When a substitutional Ga impurity in diamond cubic elemental silicon [Fd-3m, cubic] (substitution level 1/54) is calculated with DFT-PBEsol (remark: doubtful), the substitution energy is 0.66 eV.
When the wurtzite copper monoiodide(10-10) surface (11.1 Å thick film) is calculated with DFT-PBE, the electron affinity (EA) is 3.26 eV. In the lab, CuI (F-43m) shows an electron affinity of 3 eV.
We ran PBE+D3(BJ) on In at the Mg position (site 2 of 3) in MgSnO2 [Pm, monoclinic] (substitution level 1/6) and found that its net spin magnetization integrated over the cell is 0.962 Bohr magnetons and its largest atomic spin magnetic moment is 0.080 Bohr magnetons.
When PdNiGe2 [Pmn21] is calculated with optB86b-vdW, the theoretical energy band gap is 0.00 eV.
When the neutral Ge vacancy in ordered Ge0.5Si0.5O2 [Cmmm, orthorhombic] (supercell of 24 atoms) is calculated with DFT-PBEsol (remark: doubtful: the moment doesn't fit the electron count, so bands are partly filled on this k-mesh), the net spin magnetization integrated over the cell is 3.123 Bohr magnetons and the largest atomic spin magnetic moment is 0.383 Bohr magnetons.
We ran DFT-PBEsol on Mg4CdHgZn2S8 [Cm, monoclinic] and found that its hole eff. mass (directional harmonic avg.) is 0.399 m_0 and its ΔH_mix relative to Mg2CdZnS4 (Pm) and Mg2HgZnS4 (Pm) is -0.039 meV atom⁻¹.
We ran DFT (LDA) on the 4H-carborundum(10-10) surface (5.3 Å thick hydrogen-passivated film) and found that its theoretical energy band gap is 3.07 eV. When bulk SiC (4H, P63mc) is measured, the band gap is 3.3 eV.
We ran DFT-r2SCAN on P at the O position (site 1 of 3) in ditantalum pentoxide [Cmmm, orthorhombic] (20% P doping) and found that its net spin magnetization integrated over the cell is 1 Bohr magnetons and its largest atomic spin magnetic moment is 0.373 Bohr magnetons.
We ran DFT-r2SCAN on a neutral Zr-on-Ti antisite defect in ordered Zr0.5Ti0.5N [R-3m, rhombohedral] (supercell of 28 atoms) and found that its average outward relaxation of the first-neighbor shell around the defect is 0.052 Å and its displacement d_max of the most displaced host atom is 0.053 Å.
When Sb substituting for Se in Mg2HgS2Se [P3m1] (1 in 4) is calculated with DFT-PBEsol, the lattice parameter along the a axis is 4.103 Å, the c is 10.23 Å, the average distance from the impurity site to the 4 nearest atoms is 2.707 Å and the change in cell volume per atom is 0.951 %.
We ran DFT-PBEsol on the Hf4Al2CN(11-20) surface [P-3m1, trigonal] (8.0 Å thick film) and found that its average nearest-neighbor distance is 2.306 Å, its z_max − z_min of the slab's atomic positions is 6.388 Å and its smallest interatomic separation is 2.076 Å.
We ran revTPSS on O at the N position (site 2 of 4) in Mg2GeSiN4 [Pc, monoclinic] (substitution level 1/16) (remark: doubtful: it includes the strain energy of another functional's geometry) and found that its substitution energy is -0.59 eV.